HSE06 on r2SCAN+rVV10 geometries gives polar orthorhombic (Pca21) HfO$_2$ with Y on 6.25% of the cation sites and compensating vacancies on 1.56% of the O sites ((001)-oriented film at +3% biaxial strain, single Hf$_{30}$Y$_2$O$_{63}$ special quasirandom structure, lowest unconstrained polarization-switching path found for 32 formula units) a theoretical band gap E$_g$ (at the transition state) of 5.03 eV. HSE06 on r2SCAN+rVV10 geometries predicts that polar orthorhombic Hf$_{0.5}$Zr$_{0.5}$O$_2$ (space group Pca2_1) with 3.12% of the cations replaced by Zn and 3.12% by W (σ = 0, Hf$_{15}$Zr$_{15}$ZnWO$_{64}$ SQS (one configuration), homogeneous P reversal through P4_2/nmc) (remark: the tetragonal structure is no minimum here, so the path may pass by others) has a theoretical band gap E$_g$ (at the transition state) of 4.16 eV. DFT-PBEsol gives monoclinic (P21/c) Hf0.5Zr0.5O2 (clamped to the polar phase's (011) plane at +2% biaxial strain, in its own lowest orientation, one quasi-random Hf16Zr16O64 cell) (remark: not checked against measurements) a theoretical band gap E$_g$ of 3.94 eV. HSE06 on r2SCAN+rVV10 geometries predicts that a monolayer of Ga$_2$Se$_2$Te adopting the α-In$_2$Se$_3$ structure, layer sequence Te–Ga–Se–Ga–Se from top to bottom (reversed form, fourfold metal above, in the cell of the polar form with fourfold metal below) (remark: not checked against measurements) has a theoretical band gap E$_g$ of 2.00 eV. HSE06 on r2SCAN+rVV10 geometries gives tetragonal Hf$_{0.5}$Zr$_{0.5}$O$_2$ (P42/nmc) doped with carbon on 1.56% of the anion sites, charge-balanced by oxygen vacancies on 1.56% of the O sites (σ = 0, single SQS configuration, Hf$_{16}$Zr$_{16}$CO$_{62}$) (remark: not checked against measurements) a theoretical band gap E$_g$ (counting any defect levels) of 4.04 eV. DFT (r2SCAN) gives monoclinic (P21/c) Hf$_{0.5}$Zr$_{0.5}$O$_2$ with Al on 6.25% and Ti on 3.12% of cation sites and compensating vacancies on 1.56% of O sites (σ = 0, single SQS configuration, Zr$_{15}$Hf$_{14}$Al$_2$TiO$_{63}$) (remark: not checked against measurements) a theoretical band gap E$_g$ (counting any defect levels) of 3.75 eV. rev-vdW-DF2 predicts that the AbC/AcB structure of antiparallel (AP) bilayer CdCl$_2$ (anion positions in capital letters, lowest atomic plane first) (remark: not checked against measurements) has a theoretical band gap E$_g$ of 3.63 eV. HSE06 on r2SCAN+rVV10 geometries gives ZnO:Cd (8.33 cat%), layered hexagonal structure with the layers fixed flat (in-plane lattice fixed to that of wurtzite (0001) at -2% biaxial strain, one Zn$_{44}$Cd$_4$O$_{48}$ special quasirandom structure) (remark: this method missed its lab check) a theoretical band gap E$_g$ (counting any defect levels) of 2.33 eV. HSE06 on r2SCAN+rVV10 geometries predicts that Li-Hf co-doped wurtzite AlN with 4.17% Li and 8.33% Hf on the cation sites (zero stress, single Al$_{42}$Hf$_4$Li$_2$N$_{48}$ SQS, homogeneous polarization switching via the nonpolar h-BN-like phase) has a theoretical band gap E$_g$ (at the transition state) of 3.50 eV. HSE06 on r2SCAN+rVV10 geometries predicts that polar orthorhombic (Pca21) Hf0.5Zr0.5O2 with Ba on 6.25% of the cation sites and compensating vacancies on 3.12% of the O sites ((001) film at -2% biaxial strain, one quasi-random Hf15Zr15Ba2O62 cell, lowest unconstrained path found for polarization reversal in 32 formula units) has a theoretical band gap E$_g$ (at the transition state) of 5.44 eV. r2SCAN+rVV10 gives antipolar orthorhombic (Pbca) HfO$_2$ doped with 6.25 cat.% Ti (in-plane lattice fixed to the polar phase's (001) plane at +1% biaxial strain, most stable orientation of this phase, one Hf$_{30}$Ti$_2$O$_{64}$ special quasirandom structure) (remark: not checked against measurements) a theoretical band gap E$_g$ (counting any defect levels) of 3.39 eV. rev-vdW-DF2 with spin-orbit coupling gives a bilayer of H-WSTe (S-W-Te from the bottom) in AbA CbC stacking (sites lettered from the bottom, anions in capitals) (remark: not checked against measurements; rough, as the gap is nearly or fully closed) a theoretical band gap E$_g$ of 0.04 eV. DFT (r2SCAN) predicts that tetragonal (P42/nmc) ZrO2 with Sr on 6.25% of the cation sites and compensating vacancies on 3.12% of the O sites (clamped to the polar phase's (001) plane at -2% biaxial strain, in its own lowest orientation, one quasi-random Zr30Sr2O62 cell) (remark: not checked against measurements) has a theoretical band gap E$_g$ (counting any defect levels) of 4.54 eV. DFT (r2SCAN) predicts that GaN, layered hexagonal, buckling suppressed by constraint, cation-site dopants Li (8.33%) and Ta (8.33%) (σ = 0, single SQS configuration, Ga$_{40}$Li$_4$Ta$_4$N$_{48}$) (remark: the same calculation in HSE06 missed its lab check) has a theoretical band gap E$_g$ (counting any defect levels) of 1.52 eV. DFT (r2SCAN) gives (La, P):HfO$_2$, antipolar orthorhombic Pbca, La/(all cations) = 9.38%, P/(all cations) = 9.38% (σ = 0, single SQS configuration, Hf$_{26}$La$_3$P$_3$O$_{64}$) (remark: not checked against measurements) a theoretical band gap E$_g$ (counting any defect levels) of 4.20 eV. HSE06 on r2SCAN+rVV10 geometries gives polar orthorhombic ZrO$_2$ (space group Pca2_1) with 3.12% of the cations replaced by Sr and 3.12% by W (zero stress, single Zr$_{30}$SrWO$_{64}$ SQS, homogeneous polarization switching via Pbcm, O ions crossing the cation planes) a theoretical band gap E$_g$ (at the transition state) of 3.88 eV. DFT-PBEsol gives cubic zinc blende GaN with P replacing 2.08% of the anions (no applied stress or strain, modeled with a Ga$_{48}$PN$_{47}$ cell) (remark: the same calculation in HSE06 missed its lab check) a theoretical band gap E$_g$ (counting any defect levels) of 1.54 eV. HSE06 on r2SCAN+rVV10 geometries gives polar orthorhombic (Pca21) HfO2 with Se on 1.56% of the anion sites (stress-free, Hf32O63Se cell) (remark: not checked against measurements) a theoretical band gap E$_g$ (counting any defect levels) of 4.59 eV. HSE06 on r2SCAN+rVV10 geometries gives a perovskite cell of 8 BaZrO$_3$ units with 6 of its zirconium atoms replaced by hafnium (single quasirandom supercell with P4/mmm symmetry at zero stress) (remark: not checked against measurements) a theoretical band gap E$_g$ of 5.02 eV. HSE06 on r2SCAN+rVV10 geometries gives the 8-formula-unit CaTiO$_3$ perovskite supercell with 4 Ba substituted for Ca and 4 Zr for Ti (one special quasirandom structure, stress-free, space group P1) (remark: not checked against measurements) a theoretical band gap E$_g$ of 4.14 eV. HSE06 on r2SCAN+rVV10 geometries gives polar orthorhombic (Pca21) Hf0.5Zr0.5O2 with Ca on 3.12% of the cation sites and Ta on 6.25% of the cation sites (stress-free, one quasi-random Zr15Hf14Ta2CaO64 cell) (remark: not checked against measurements) a theoretical band gap E$_g$ (counting any defect levels) of 5.29 eV. HSE06 on r2SCAN+rVV10 geometries predicts that Ca-Si co-doped wurtzite GaN with 8.33% Ca and 8.33% Si on the cation sites ((0001)-oriented film at +2% biaxial strain, single Ga$_{40}$Ca$_4$Si$_4$N$_{48}$ special quasirandom structure, lowest unconstrained polarization-switching path found for 48 formula units) has a theoretical band gap E$_g$ (at the transition state) of 2.76 eV. HSE06 on r2SCAN+rVV10 geometries predicts that polar orthorhombic ZrO$_2$ (No. 29) with 3.12% of the anions replaced by C and 3.12% of the O sites vacant to balance charge (stress-free conditions, Zr$_{32}$C$_2$O$_{60}$ computational cell, 32 formula units reversing polarization by the lowest-barrier unconstrained path located) has a theoretical band gap E$_g$ (at the transition state) of 2.93 eV. HSE06 on r2SCAN+rVV10 geometries predicts that tetragonal (P42/nmc) ZrO$_2$ with S on 6.25% of the anion sites (no applied stress or strain, modeled with a Zr$_{32}$O$_{60}$S$_4$ cell) (remark: not checked against measurements; the tetragonal cell is distorted, and is tetragonal only on average) has a theoretical band gap E$_g$ (counting any defect levels) of 4.01 eV.